First-principles data

## amorphous gallium zinc oxide with an atomic Ga:Zn ratio of 2:1, O atom (bonded to 3 Ga at 1.83 to 1.87 Å), no defects, quench #5
HSE06 on r2SCAN geometries results
remark: such values missed their lab check; a learned potential made the glass
nuclear quadrupole coupling constant C_Q of ¹⁷O: 4.59 MHz

## hydroxyl-covered anatase TiO2(001) with a terminal OH density of 4.7 × 10¹⁴ cm⁻², surface O atom (bonded to H and Ti, and to Mg of the adsorbate; donating an H bond to O; 0.3 Å below the adsorbate-free surface's top heavy atom; one of 2 alike) beside the adsorbed product of the step O-H* + MgCp2 → O-Mg(C5H5)* + CpH, coverage = 0.78/nm2
PBEsol ΔSCF on r2SCAN+rVV10 geometries results
remark: its lab check passed, but had no case like this; the real surface's full reconstruction is left out; the product may have lower forms
E_B(O 1s) (adsorbate-free surface E_vac = 0, calibrated to one experimental line): 536.47 eV
E_B(O 1s) − E_B(substrate O 1s): 0.79 eV

## amorphous SiC:H with a hydrogen content of 42 at.% (simulation cell Si40C44H60), reaction Si-C + H2S → Si-SH + H-C of one molecule with one Si-C bond, barrier top at a typical 1.9 Å bond, attacked Si 4-fold coordinated by C, leaving C bound to 2 H and 2 Si at 106°, 108° and 109° to the bond
r2SCAN+rVV10 results
remark: the glass is a bond-switching model; other bonds change too; the highest of 2 saddles
Si(attacked)–C(leaving) distance: 3.10 Å
d(Si–S) between the attacked atom and the S from the molecule: 2.69 Å
distance d(S–H) between the molecule's S and the H being transferred: 2.48 Å
C(leaving)–H(transferred) distance: 1.09 Å

## glassy Zr2Al2O7, reaction Al-O + H2 → Al-H + H-O of one molecule with one Al-O bond, transition state (‡), representative 1.83 Å Al–O bond, Al with 5 O, departing O with 2 Al and 1 Zr at 105° and 152° to the bond
r2SCAN+rVV10 results
remark: a learned potential made the glass; other bonds change too
partial-Hessian imaginary frequency (remaining host atoms fixed): 591 1/cm
Al(attacked)–O(leaving) distance: 2.86 Å
Al–H distance (attacked atom to the molecule's attacking atom): 1.76 Å
internuclear distance r between the attacking and transferred H atoms of the molecule: 1.04 Å
O(leaving)–H(transferred) distance: 1.19 Å

## orthorhombic molybdenum mononitride (MoN) (space group Pnma), Na diffusion via vacancies, substituting for Mo, with an Mo vacancy partner, cell setting b < c < a
RPBE on r2SCAN geometries results
remark: not checked against measurements; the perfect host can distort, which makes this less sure; a structure wasn't relaxed in its final electronic state; activation energies built on it missed their lab check
migration barrier E_m (∥ [010]): 2.68 eV
upper estimate of the hopping barrier for two-dimensional migration within the (100) plane: 2.84 eV
upper bound on the 3D migration barrier: 3.28 eV
maximum saddle-point energy of the dopant-moving jumps, with the lowest dopant–vacancy pair as zero: 1.26 eV

## bare monoclinic ZrO2(001), etch step CF3I(g) → CF3 (on 1 O and 1 Zr) + I (on 2 Zr), with the surface's O-Zr formed (CF3I breaking its C-I bond), 1.07 nm² cell
transition-state theory on r2SCAN+rVV10 results
remark: not checked against measurements; the surface is metastable, as it has a lower form
base-10 logarithm of the forward rate per unoccupied site in s⁻¹, from the gas at 1 Torr, 25 °C: -15.1
base-10 logarithm of the forward rate per unoccupied site in s⁻¹, from the gas at 1 Torr, 250 °C: -8.2
base-10 logarithm of the forward rate per unoccupied site in s⁻¹, from the gas at 1 Torr, 600 °C: -4.3
log10(k/s⁻¹) from the adsorbed state at 25 °C: -15.0
log10(k/s⁻¹) from the adsorbed state at 250 °C: -3.3
log10(k/s⁻¹) from the adsorbed state at 600 °C: 3.0

## atomic C adsorbed on Al/Co-terminated CoAl(110) precovered with 3.3 I per nm², 0.91 nm² cell
optB88-vdW//rev-vdW-DF2 results
remark: the same calculation in rev-vdW-DF2 missed its lab check on clean surfaces
formation energy with CH4(g) and H2(g) as reference states: 1.62 eV
ΔE_ads relative to the clean surface (positive = weaker adsorption): 0.10 eV

## Ti substituting for W at the coincidence interface of tetragonal WSi2(110) with Ta-terminated WC-type TaN(0001), one solute atom per 0.71 nm², matched at 4:9 surface cells, rotated by 0.2°, TaN strained by 3.1% and 2.3%
RPBE results
remark: not checked against measurements; an idealized interface, with no sites tried inside the TaN
impurity segregation energy at the most favourable site with respect to a substitutional lattice site in bulk WSi2 (negative = exothermic): -0.07 eV

## cation-codoped polar orthorhombic HfO2 containing Y (12.5% of cation sites) and W (6.25% of cation sites), fully relaxed, one Hf26Y4W2O64 special quasirandom structure (SQS), single-domain, x_1 along the long axis and x_3 along P, with P referenced to fluorite
r2SCAN+rVV10 results
remark: not checked against measurements
e33: -1.65 C/m2
e31: -2.03 C/m2
e32: -1.60 C/m2
e15: -0.30 C/m2
e24: 0.59 C/m2

## AlN(10-10) with OH on all top-layer Al sites and H on all top-layer N sites, one per site, recoil ejection of Al(OH) from the surface, Al(OH) with 3 Al-N bonds to the surface given 15.55 eV of translational energy straight out along the normal, its Al starting 2.16 Å under the highest atom, single run in a 0.93 nm² cell at 0 K
r2SCAN molecular dynamics results
sphere-integrated magnetic moment on the Al(OH) fragment after 79.76 fs: 0.15 μ_B
sphere-integrated magnetic moment on the Al(OH) fragment after 104.53 fs: 0.00 μ_B

## the second transition state in the aqueous cleavage of the B-N bond of B(NH2)(OH)-NHB(NH2)2 (a cluster model of boron nitride) by water, 3 further explicit waters, in pure water, associative path; at this point: 3 H transfers
B3LYP-D4/C-PCM results
B-N bond distance (bond to the leaving group): 1.490 Å
magnitude of the imaginary frequency ν‡: 1005 1/cm

## Se-doped 2H-WS2 (P63/mmc) with 2.08% of S sites substituted (7.7×10²⁰ cm⁻³), non-SOC calculation, bulk layered phase, ordered array of charge-neutral dopants, undoped lattice constants from r2SCAN+rVV10
HSE06 on r2SCAN+rVV10 geometries results
remark: not checked against measurements
E_c(0.25 of K→H) − E_CBM in the undoped host: 0.122 eV
Δ(E_valley − E_CBM) on doping for the conduction valley at fraction 0.25 from K toward H: 0.025 eV

## gaseous ZnMe(OMe), name: methoxo(methyl)zinc
G0W0@ωB97X-D3(BJ)//ωB97X-D3(BJ) results
remark: not checked against measurements
electron binding energy of occupied level 2, numbered downward from the highest with degenerate levels taken together: 10.0 eV
electron binding energy of occupied level 3, numbered downward from the highest with degenerate levels taken together: 11.1 eV
electron binding energy of occupied level 4, numbered downward from the highest with degenerate levels taken together: 13.8 eV
electron binding energy of occupied level 5, numbered downward from the highest with degenerate levels taken together: 14.0 eV
electron binding energy of occupied level 6, numbered downward from the highest with degenerate levels taken together: 14.2 eV
electron binding energy of occupied level 7, numbered downward from the highest with degenerate levels taken together: 14.9 eV

## (001)-oriented monoclinic P21/c Hf0.5Zr0.5O2 between two O-ended RuO2(100) electrodes, short-circuited, 8 cation planes thick, ordered alloy, clamped to the polar phase's lattice, twofold axis a along the polar phase's long axis, rutile RuO2 strained to fit the film, abrupt single-domain model
spin-polarized r2SCAN+rVV10 on geometries relaxed without spin results
remark: the same calculation in HSE06 missed its lab check
electron injection barrier (average of top and bottom contacts): 2.75 eV
p-type SBH (average of both contacts): 1.60 eV

## reaction Co(acac)2(g) + 2 SiHCl3(g) + 3 H2(g) → CoSi2(s) + 2 CH3CCC(CH3)O(g) + 6 HCl(g) + 2 H2O(g), acac: acetylacetonate
rev-vdW-DF2 results
remark: this method missed its lab check, putting depositions too far uphill
reaction energy (electronic): 6.59 eV
Gibbs free energy of reaction at 200 °C and 1 bar partial pressure of each gas: 3.10 eV
Gibbs free energy of reaction at 300 °C and 1 bar partial pressure of each gas: 2.39 eV
Gibbs free energy of reaction at 400 °C and 1 bar partial pressure of each gas: 1.68 eV

## amorphous GeSe, reaction Ge-Se + NH3 → Ge-NH2 + H-Se of one molecule with one Ge-Se bond, at one 2.4 Å bond picked as typical, with the attacked Ge bonded to 2 Se and 2 Ge, and the leaving Se to 2 Ge at an angle of 96° to the bond
rev-vdW-DF2 on r2SCAN+rVV10 geometries results
remark: barely checked against measurements; a learned potential made the glass; other bonds change too; probably about 0.2 eV too low, to judge by coupled cluster on molecules; the highest of 2 saddles; includes the molecule's move from another atom, where it may react more easily; the attacked bond doesn't fully break
E_act with respect to the molecule's most favorable state next to the bond: 1.77 eV

## bare Ru(0001), one impact of a neutral 75 eV Ar atom, incident along the normal, aimed at a point 0.1 Å from the highest Ru atom, on a line that passes 0.10 Å from Ru at the top and 1.48 Å from Ru 2.0 Å below the top, slab at 0 K, depths below the host's highest atom, negative above it
r2SCAN molecular dynamics results
remark: one trajectory, not a mean
E_k(projectile) at t = 0.7 fs: 75.03 eV
E_k(projectile) at t = 4.1 fs: 74.99 eV
E_k(projectile) at t = 7.5 fs: 74.90 eV
E_k(projectile) at t = 10.9 fs: 73.85 eV
E_k(projectile) at t = 14.5 fs: 59.62 eV
E_k(projectile) at t = 17.8 fs: 6.58 eV

## Si(100)-(2×1), with one NH2 and one H on each dimer, and every NH2 on the same side of the row, etch step (*Si)2(*SiH)Si(NH2) + HF(g) + HF(g) → (*Si)2(*SiH)SiF + HF(g) + NH3(g) (HF replacing NH2, with a second HF as the proton's relay), 1.18 nm² cell
HSE06-D3(BJ)//r2SCAN+rVV10 results
remark: r2SCAN+rVV10 missed its lab check on barriers; a higher saddle may lie on the way; the saddle covers only a later part of the step; the saddle covers only part of the step
reverse activation energy relative to the adsorbed products: 0.22 eV

## InGaZnO4 (R3m) doped with scandium to 7.7×10²⁰ atoms/cm³ (6.25% of the gallium sites), layered Ga/Zn ordering, periodically repeated neutral impurities, r2SCAN lattice of the pure host crystal, spin-orbit coupling not included
TASK on r2SCAN geometries results
remark: not checked against measurements
host-band free-carrier density normalised to the dopant density: 0.00

## cubic platinum dialuminide (PtAl2) (space group Fm-3m), P interstitial, most stable site, P replaces Pt and kicks it off its lattice site, P bonded to 8 Al, displaced Pt off-lattice, P from PH3 releasing H2
r2SCAN+rVV10 on rescaled r2SCAN geometries results
remark: not checked against measurements; the lowest interstitial has a host atom off its site, which may take a high barrier to reach; in the undisturbed crystal it would dissolve less, bind to vacancies much more strongly and perhaps move faster
energy of solution ΔE_sol (ZPE not included): -0.18 eV
dissolution energy with r2SCAN zero-point correction: -0.38 eV

## fluorinated rutile SnO2(110) (9.3 F/nm²), reaction Sn* + 4 F* + 4 Htfac(g) → Sn vacancy + Sn(tfac)4(g) + 4 HF(g) (tfac = trifluoroacetylacetonate) at a top Sn atom (originally bonded to 5 O and 1 F), cell area 1.29 nm²
rev-vdW-DF2//r2SCAN+rVV10 results
remark: r2SCAN+rVV10 missed its lab check on which materials etch; sensitive to the slab's thickness; the last uptake includes an O atom's return to its site
overall reaction energy per atom removed: 4.93 eV

## bare, unpassivated amorphous Al2O3, C atom (in C2H5; bonded to 3 H and C) of reacted ZnEt2 (split into C2H5Zn (on O) and C2H5 (on Al)), coverage = 0.90/nm2
PBEsol ΔSCF on r2SCAN+rVV10 geometries results
remark: its lab check passed, but had no case like this; one small patch, and a learned potential made the glass; other products may be lower
E_B(C 1s) (adsorbate-free surface E_vac = 0, calibrated to one experimental line): 290.06 eV

## cubic ordered InAs0.25P0.75 (space group P-43m), Ag interstitial, alloy with an ordered atomic arrangement
HSE06 + a hydrogenic model with r2SCAN's band mass results
remark: a lower state may be missing; less sure for a partly filled d or f shell; this method missed its lab check
transition level ε(+1/0) measured from the VBM: 1.15 eV
transition level ε(+1/0) measured down from the CBM: 0.00 eV

## amorphous Ga-Zn oxide (Ga:Zn = 1:1), O atom (bonded to 2 Ga and 1 Zn; 3.01 Å from the defect) at an O vacancy holding two H (charge +2; as one H on metal and a hydroxyl; the missing O was bonded to 2 Ga and 1 Zn; nearest metals Zn at 1.7 Å, Ga at 1.8 Å, Ga at 3.0 Å, Ga at 3.1 Å and Ga at 3.6 Å)
r2SCAN meta-GGA results
remark: not checked against measurements; a learned potential made the glass; includes a lasting rearrangement of the glass; without the cell's charged background, about 0.2 eV higher per unit of positive charge; with the core hole its sign may differ
O 1s BE shift (initial state only) vs. mean O BE of the defect-free film: 0.18 eV
initial-state chemical shift of the O 1s XPS binding energy from the same atom's defect-free value: 0.08 eV